Calculated properties

HISS run on rhombohedral Co₃Cu (R-3m), (11-20)-oriented surface, 6.1 Å film (remark: doubtful: it includes the strain energy of another functional's geometry) finished: surface energy = 1.53 J/m2
DFT-r2SCAN run on tetragonal ordered SnAs₀.₈P₀.₂ (I4/mmm), (110)-oriented surface, 11.3 Å film finished: surface energy = 0.36 J/m2
DFT-HSE06 run on Sc4FeBi (C2/c), (001) surface, 7.7 Å film (remark: doubtful: it includes the strain energy of another functional's geometry) finished: surface energy = 1.35 J/m2
PBEsol+U run on InVO₄-V, (001)-oriented surface, 9.8 Å film (remark: doubtful: it includes the strain energy of another functional's geometry) finished: surface energy = 1.13 J/m2
DFT-r2SCAN run on orthorhombic ZrMoSi (Pnma), (100)-oriented surface, 6.9 Å film finished: surface energy = 3.01 J/m2
DFT-PBEsol run on trigonal V₄Au₂CN (P-3m1), (10-10)-oriented surface, 7.6 Å film finished: surface energy = 2.70 J/m2
r2SCAN+rVV10 run on tetragonal Ni₇GaP₂ (I4/mmm), (100)-oriented surface, 7.2 Å film finished: surface energy = 2.14 J/m2
DFT-r2SCAN run on monoclinic RbAgHgTe₂ (C2/m), (100)-oriented surface, 13.7 Å film finished: surface energy = 0.16 J/m2
N12 run on monoclinic Hg₂InSe (C2/m), (010)-oriented surface, 10.2 Å film (remark: doubtful: it includes the strain energy of another functional's geometry) finished: surface energy = 0.16 J/m2
DFT-HSE06 run on tetragonal Nb₃Au (P4/mmm), (110)-oriented surface, 9.5 Å film (remark: doubtful: it includes the strain energy of another functional's geometry) finished: surface energy = 2.05 J/m2
DFT-r2SCAN run on orthorhombic Rb₂CuTaS₄ (Fddd), (100)-oriented surface, 4.1 Å film finished: surface energy = 1.07 J/m2
PET-OMAD-S (machine-learned potential) run on rhombohedral Mg₃Y₄Bi (R-3m), (11-20)-oriented surface, 10.6 Å film finished: surface energy = 0.84 J/m2